Computed values

rev-vdW-DF2 gives Ge in place of one Si atom 0.6 Å below the Si-terminated hexagonal MoSi2(10-11) surface (remark: this method missed its lab check on pure metals) a substitution energy of Ge for Si relative to bulk Ge and bulk Si of -0.07 eV and a ΔE_seg (this site minus the equivalent site at 4.5 Å depth) of -0.70 eV.
LC-ωPBE-D3(BJ)/SMD//B3LYP-D4 gives Si–H bond cleavage in Si(OH)F2-H by F⁻ in aqueous solution (3 further explicit waters, etchant at 1 mol/L, associative path) (remark: this method missed its lab check; no saddle was found, so a constrained structure stands in for it) a free energy of the Si–F bond-forming transition state TS1 relative to the isolated reactants at 25 °C of 24.3 kJ/mol.
harmonic transition-state theory on optB88-vdW//rev-vdW-DF2 predicts that the reaction CHCHC* + O* → CCHC* + OH* on the Ru(0001) surface (remark: the same calculation in rev-vdW-DF2 missed its lab check on barriers) has a base-10 logarithm of the per-site forward rate constant in s⁻¹ at 200 °C and unit coverages of -4.6, a base-10 logarithm of the per-site forward rate constant in s⁻¹ at 300 °C and unit coverages of -1.5, a base-10 logarithm of the per-site forward rate constant in s⁻¹ at 400 °C and unit coverages of 0.7 and a log10 of the site-normalized backward rate constant in s⁻¹ at unit coverages, 300 °C of 5.5.
r²SCAN ΔSCF on r²SCAN+rVV10 geometries gives a surface Hf atom (bonded to 6 O, and to O of the adsorbate; 1.6 Å below the adsorbate-free surface's top heavy atom) beside the adsorbed product of the step O-Hf(NEtMe)3* + H2O → O-Hf(NEtMe)2(OH)* + HNEtMe (earlier: Hf(NEtMe)4 binds at O-H and loses NEtMe as HNEtMe) on monoclinic HfO2(-111) hydroxylated to 2.3 bridged and 2.3 terminal OH groups/nm² (coverage 0.76 per nm²) (remark: its lab check passed, but had no case like this; the product may have lower forms; less sure for a transition metal in a compound) a XPS chemical shift of Hf 4f7/2 from the substrate component of 0.15 eV, an initial-state component of the Hf 4f7/2 binding energy shift with respect to the substrate line of 0.02 eV and a final-state contribution to the Hf 4f7/2 core-level shift relative to the substrate peak of 0.13 eV.
r²SCAN+rVV10 predicts that trichloro(cyclopentadienyl)hafnium adsorbed on clean (110) facet of Mo (1.12 nm² cell) (remark: the adsorbed molecule has a nearly broken bond) has a ΔE_ads for the molecularly adsorbed state (negative = stable) of -3.25 eV.
r²SCAN+rVV10 predicts that the reaction C2H4(g) → C2H4* (addition to dangling bonds; one C atom bonds to each site) at two neighbouring top atoms (bare C and bare C) on otherwise H-covered 4H-SiC(000-1) (0.98 nm² cell) (remark: its electronic state is in doubt) has a C-C distance at the transition state (a bond that the reaction forms, shorter of two) of 2.68 Å, a C-C distance at the transition state (a bond that the reaction forms, longer of two) of 2.69 Å and a lower bound on the imaginary mode frequency at the first-order saddle point of 105 cm⁻¹.
PBEsol ΔSCF on r²SCAN+rVV10 geometries predicts that a C atom (bonded to H and 2 N) of intact adsorbed 1,2,4-triazole on bare W(110) (coverage 0.88 per nm²) (remark: not checked against measurements) has a core-level C 1s binding-energy shift (relative to C bonded to H and 2 N in gaseous triazole, 1.32 and 1.36 Å from its heavy neighbours, after adding the adsorbate-free surface's work function) of -1.39 eV.
ωB97X-D3(BJ) gives the gas-phase insertion Al(CH3)3 + SiH2 → Al(SiH2CH3)(CH3)2 a molar reaction entropy Δ_rS at T = 298 K and p = 1 bar of -133.1 J/(mol K) and a change in zero-point energy on reaction of 18.3 kJ/mol.
B3LYP-D4/C-PCM gives the first transition state in the aqueous cleavage of the Ge-Ge bond of GeH(OH)2-GeH3 (a cluster model of germanium) by OH⁻ (3 further explicit waters, etchant at 1 mol/L, associative path; at this point: Ge-O forms) a d(Ge–Ge) for the bond to the leaving group of 2.439 Å, an imaginary frequency magnitude of 104 cm⁻¹, a length of the forming Ge–O bond of 3.266 Å and an angle θ between the incipient bond and the bond to the leaving group (LG) of 75 degrees.
r2SCAN meta-GGA predicts that S on O's site in monoclinic ZrO2 in P21/c (on the O site with 3 Zr neighbours at a mean 2.09 Å, net spin 0 μB at charge +2 and 1 μB at charge +1) (remark: it has rearranged away from the named sites; one charge is never the lowest (negative U); the carrier changes its orbital on the way; the host also self-traps holes; such barriers missed their lab check, and real ones can be far lower) has a hole capture barrier E_b (classical, CCD, initial charge state q = +1) of 0.02 eV and a Marcus activation energy for hole capture by the defect in charge state +1 of 0.01 eV.
harmonic transition-state theory on optB88-vdW//rev-vdW-DF2 gives the reaction Rh(C2H4)2(Cp)* → Rh(C2H4)2* + (Cp)* on Rh(111) precovered with 12.7 H per nm² (1.57 nm² cell) (remark: the same calculation in rev-vdW-DF2 missed its lab check on clean surfaces' barriers; any barrier to entering the layer is left out; DFT didn't follow the whole path; the saddle is mainly another motion than the bond's breaking; may be too fast, as any rise to the separated fragments isn't counted) a decadic logarithm of the reactive sticking coefficient at 300 °C in the absence of blocking by the layer of 0.0.
r²SCAN on HSE06 geometries gives the point defect Fe_Sn in rutile SnO2 in P42/mnm (charge -1, spin 5/2, about D2h symmetry, nucleus: Fe with 6 O at 2.04 to 2.05 Å, part of the defect and with the most spin) (remark: transition-metal guests' couplings missed their lab check; the orbital term is left out, and may be large) an isotropic component of the ⁵⁷Fe A tensor of -16.9 MHz and a ⁵⁷Fe dipolar hyperfine parameter A_dip (A∥ = A_iso + 2A_dip) of -0.11 MHz.
RPBE//rev-vdW-DF2 gives the surface reaction Si2H6* → SiH3SiH2* + H* over Ir(111) in the presence of 3.1 adsorbed acac groups per nm² (1.61 nm² cell, acac: acetylacetonate) (remark: the layer has a lower arrangement that the search missed; the barrier may be too high, as the path starts above the reactants' lowest state; the layer rearranges into a higher form than its reference, and a lower one may exist; the search may have missed a lower arrangement of the layer; the saddle is mainly another motion than the bond's breaking) an E_TS relative to the gas-phase reactant of 1.80 eV.
r2SCAN meta-GGA predicts that a Zn atom (bonded to 4 O; 3.96 Å from the defect) at an O vacancy holding one H (charge +1; as H on metal; the missing O was bonded to 1 In, 1 Ga and 1 Zn; nearest metals Ga at 2.0 Å, Zn at 2.0 Å, In at 2.5 Å, Zn at 3.2 Å and In at 3.4 Å) in InGaZnO4 in the amorphous phase (remark: such values missed their lab check; a learned potential made the glass; the sign means little, as η is near 1) has a QCC C_Q for Zn-67 of -20.5 MHz and an EFG asymmetry parameter η of 0.90.
HSE06 hybrid DFT gives a B_Si-S_Si pair in diamond cubic Si (charge 0, spin 1/2, about C3v symmetry, nucleus: Si with 4 Si at 2.35 to 2.36 Å, 5.58 Å from the atom with the most spin, mean of 3 alike) (remark: probably depends on the cell's size; the isotropic part lacks core polarization) a ²⁹Si HFC A_xx (principal value of smallest magnitude) of -26.3 MHz, a ²⁹Si hyperfine parameter A_2 (principal values ordered by magnitude) of -26.4 MHz and a largest-magnitude principal component of A(²⁹Si) of -29.4 MHz.
HSE06-D3//r²SCAN+rVV10 gives GaMe adsorbed on α-cristobalite SiO2(101) with 4.9 single silanols per nm² (coverage 0.61 per nm², reacted: split into GaOH (with OH from the surface, unbound) and CH3 (on Si), 1 Ga-C bond opened) (remark: the same calculation in r2SCAN+rVV10 missed its lab check; other products may be lower) a reactive adsorption energy relative to the gas-phase molecule (negative = exothermic) of -1.17 eV.
HSE06 on r²SCAN geometries gives Y on Al's site at the prismatic stacking fault on (11-20) in AlN in P63mc (with a shift of 1/2[1-101], charge 0) (remark: not checked against measurements) a ΔE_seg (site adjacent to the fault plane, nearest position, negative = segregation favored) of -0.500 eV.
PBE0-D3(BJ)/SMD//B3LYP-D4 predicts that the aqueous cleavage of the Si-H bond of Si(OSiH3)(SiH3)(OH)-H (a cluster model of silicon with oxygen) by F⁻ (3 further explicit waters, etchant at 1 mol/L, associative path) (remark: this method missed its lab check) has a Gibbs free energy barrier at 25 °C (largest rise from the reactants or any preceding minimum) of 61.9 kJ/mol and a log10 of the pseudo-first-order Eyring rate constant per bond in s⁻¹ at 25 °C and 1 mol/L etchant of 1.9.
r²SCAN on r²SCAN+rVV10 geometries gives a surface Si atom (bonded to 4 Co and 2 Si, and to C of the adsorbate; 1.4 Å below the adsorbate-free surface's top heavy atom) beside reacted CF2 (split into CF (on Co and Si) and F (on Si)) on bare CoSi2(111), ending in a Si-Co-Si trilayer (coverage 0.91 per nm²) (remark: other products may be lower) an atoms-in-molecules (AIM) charge on Si in the ground state of 0.95 e and a Bader charge on Si in the core-hole state, including the charge of the hole of -0.16 e.
r2SCAN meta-GGA gives a-Ga-Zn-O (Ga:Zn = 2:1) containing an H_i defect (remark: a learned potential made the glass; not checked against measurements; the RPA puts such levels lower in energy) a standard deviation across samples of the (+1/-1) charge transition level, using the most stable site for each charge state (hydride only for charge -1) of 0.21 eV and a standard deviation over samples of the +1/-1 transition level, between each charge's most stable site of 0.17 eV.
transition-state theory on r²SCAN+rVV10 predicts that the reaction Hf-O + H2O → Hf-OH + H-O of one molecule with one Hf-O bond in Hf2Si2O5N2 glass (at one 1.96 Å bond picked for a low product, with the attacked Hf bonded to 6 O, and the leaving O to 2 Hf at an angle of 147° to the bond) (remark: not checked against measurements; a learned potential made the glass; other bonds change too; may be several orders of magnitude too high; the search is unsure in glasses with a metal; the attacked bond doesn't fully break; no tunnelling or back reaction) has a base-10 logarithm of the unimolecular rate constant in s⁻¹ for reaction of the pre-reactive complex at 25 °C of -4.1 and a base-10 logarithm of the per-bond reaction rate in s⁻¹ under equilibrium with the gas phase (p = 1 bar, T = 25 °C) of -4.1.
LAK on r²SCAN geometries gives an H atom (neighbours Ga at 1.68 Å (which has 3 O), In at 2.13 Å (5 O); nearest O at 2.74 and 2.75 Å) at an O vacancy holding one H (charge 0; as H on metal; the missing O was bonded to 2 In, 1 Ga and 1 Zn; nearest metals Ga at 2.0 Å, In at 2.1 Å, In at 2.2 Å, Zn at 2.4 Å and In at 3.4 Å) in amorphous indium gallium zinc oxide with an atomic ratio of In:Ga:Zn = 5:1:3 (remark: not checked against measurements; a learned potential made the glass; this form is never the stable one in HSE06) an isotropic hyperfine coupling a_iso(¹H) of 79.9 MHz, a smallest-magnitude principal value of the ¹H hyperfine tensor of 73.9 MHz, a principal hyperfine parameter A_ii of ¹H (second largest in magnitude) of 76.1 MHz and a principal ¹H hyperfine coupling constant of greatest magnitude of 89.6 MHz.
DFT (PBEsol) predicts that Hf-doped layered hexagonal Al0.67Sc0.33N with charge-compensating cation vacancies (Hf on 6.25%, vacancies on 2.08% of cation sites), layers held flat (stress-free, one quasi-random Al28Sc16Hf3N48 cell) (remark: not checked against measurements) has a lattice constant a of 3.465 Å and a lattice parameter c of 4.301 Å.
scalar-relativistic MP2 gives a pair of neutral S and Xe atoms in vacuum (lowest electronic state found, spin-unrestricted) (remark: unlike r2SCAN's) a twice the total spin projection (2S_z) at 0.6 Å of 4.
ωB97M-V//ωB97X-D3(BJ) predicts that the gas-phase dissociation Sn(CH2Ph)Cl3⁻ → Sn(CH2Ph)Cl2⁻ + Cl (remark: not checked against measurements) has a ΔE of dissociation at 0 K of 2.30 eV.
transition-state theory on RPBE//r²SCAN+rVV10 predicts that the reaction N-BCl2* + NH3 → N-BCl(NH2)* + HCl (co-reactant's ligand exchange; following N-H* + BCl3 → N-BCl2* + HCl; the grafted B is bonded to one NH of the surface) on NH2/NH-terminated β-Si3N4(0001) (6.0 NH2 nm⁻², 6.0 NH nm⁻²) (1.50 nm² cell) (remark: r2SCAN+rVV10 missed its lab check on barriers; the products lie above the transition state) has a log10 r (r in s⁻¹ per free site), from the gas phase at 1 Torr and 200 °C of -0.4, a log10 r (r in s⁻¹ per free site), from the gas phase at 1 Torr and 300 °C of -0.1, a log10 r (r in s⁻¹ per free site), from the gas phase at 1 Torr and 400 °C of 0.1 and a log10 k_ads→TS (k in s⁻¹) at 100 °C of 8.8.
DD-r²SCAN predicts that the point defect N_i in zincblende BN (in its lowest form at each charge) (remark: not checked against measurements) has a transition level ε(-/0) measured from the VBM of 3.76 eV, a pressure dependence of the (0/-1) level above E_V, d(E_T − E_V)/dP of 6 meV/GPa and a pressure coefficient of the energy separation from the (0/-1) level up to the CBM of -2 meV/GPa.
r²SCAN+rVV10 gives tetragonal (P42/nmc) HfO2 with Mg on 6.25% of the cation sites and compensating vacancies on 3.12% of the O sites (stress-free, one quasi-random Hf30Mg2O62 cell) (remark: the tetragonal cell is distorted, and is tetragonal only on average) a density of 10.101 g/cm³ and an effective infrared-active mode frequency of 227 cm⁻¹.
B3LYP-D4/C-PCM gives the second transition state in the aqueous cleavage of the Si-As bond of Si(OH)3-AsH2 (a cluster model of arsenic-doped silicon) by water (3 further explicit waters, in pure water, associative path; at this point: Si-As breaks) a d(Si–As) for the bond to the leaving group of 3.255 Å and an imaginary frequency magnitude of 82 cm⁻¹.
HSE06 hybrid DFT predicts that the point defect Si_O in Cu2O in Pn-3m has a q_max (stable charge states) of 1 e and a lowest charge state that is stable of -2 e.
DFT (PBEsol) predicts that Ge+Ti co-substituted Hf0.5Zr0.5O2 with the tetragonal P42/nmc structure (cation-site fractions: 3.12% Ge, 3.12% Ti) (stress-free, one quasi-random Hf15Zr15GeTiO64 cell) (remark: not checked against measurements) has a shortest axis of the pseudocubic unit cell of 5.048 Å, an intermediate pseudocubic lattice constant of 5.051 Å and a longest pseudocubic axis of 5.185 Å.
rev-vdW-DF2 gives the surface reaction AlHBr2* → AlHBr* + Br* on the Al-terminated γ-TiAl(110) surface an Al-Br separation at the saddle point for the dissociating bond of 3.38 Å, a modulus of the imaginary harmonic frequency of the transition structure on a rigid slab of 46 cm⁻¹, a transition-state net Bader charge of the adsorbate of -1.50 e and a zero-point vibrational energy correction to the forward reaction barrier of -0.02 eV.